Computed values

Calculations on arsenopyrite-type AsFeTe (-3% [010] uniaxial strain, lateral dimensions fixed) with PET-OMat-S (machine-learned potential) yield a lowest Γ-point phonon frequency excluding acoustic modes (imaginary reported as negative) of 100.2 cm⁻¹.

With r2SCAN, we obtain for Al3As2Sb in I-4m2 (+2.25% biaxial strain in the (110) plane, other dimensions held) a nearest-neighbor distance averaged over all atoms of 2.548 Å, a d$_{min}$(Sb–first shell) of 2.663 Å and a maximum distance from Sb to its first-shell neighbors of 2.663 Å.